First-principles data

| formula | space group | case | method | remark | top zone-centre optical mode [cm-1] |
|---|---|---|---|---|---|
| Al1 C6 Ta8 Zr1 | #187 | - | MACE-MPA-0 (machine-learned potential) | without LO-TO splitting | 628 |
| N3 Nb1 Ti1 W1 | #44 | - | PET-OMat-S (machine-learned potential) | without LO-TO splitting | 601 |
| Al2 As1 Sb1 | #115 | - | LDA | without LO-TO splitting | 362 |
| Al2 B1 In1 P4 | #6 | - | GFN1-xTB (tight binding) | without LO-TO splitting | 566 |
| SiSn | P63mc | +1% biaxial strain in the (0001) plane | GFN1-xTB (tight binding) | without LO-TO splitting | 355 |
| Hg2 Se1 Te1 | #156 | - | rev-vdW-DF2 | without LO-TO splitting | 153 |
| WO3 | Pm-3m | +1.6% biaxial strain in the (001) plane | r²SCAN | without LO-TO splitting | 581 |
| C1 F1 K1 O3 Sr1 | #187 | +3% [0001] uniaxial strain | GGA-PBEsol | without LO-TO splitting | 1430 |
| TaRe | Cmmm | -0.5% uniaxial strain along [010] | LDA | without LO-TO splitting | 212 |
| Se1 Te1 Zn2 | #115 | -0.5% (100) biaxial strain | GGA-PBE | without LO-TO splitting | 184 |
| Cu1 Ge1 Te2 | #123 | - | PET-OMat-S (machine-learned potential) | without LO-TO splitting | 100 |
| AlCu | P4/mmm | +0.75% biaxial strain in the (001) plane | GGA-PBEsol | without LO-TO splitting | 259 |